Simulation summary

| compound | space group | functional | result |
|---|---|---|---|
| KO6PtSr3 | R-3c | r2SCAN meta-GGA | DOS at EF with SOC 0.35 per eV per atom |
| MgMo2Si2 | P4/mbm | r2SCAN meta-GGA | reflectance at 450 nm 45 %; reflectance at 550 nm 48 %; reflectance at 633 nm 52 %; reflectance at 650 nm 52 % |
| Mn2NaO6Sb3 | C2/m | HSE06 hybrid DFT | max abs(m) in Mn atomic spheres 4.21 Bohr magnetons |
| Al2ILa2 | P6_3/mmc | r²SCAN+rVV10 | density of states at the Fermi level 0.36 per eV per atom |